First-principles data

With DFT (PBE), we obtain for Pb2HfGeN4 (space group Cm) a unit-cell parameter a of 9.763 angstrom, a b lattice parameter of 6.002 angstrom, a lattice parameter c of 5.463 angstrom, a theoretical density of 8.920 g/cm^3, a nearest-neighbor distance averaged over all atoms of 2.026 angstrom and an angle between the a and c axes of the conventional cell of 122.9 degrees.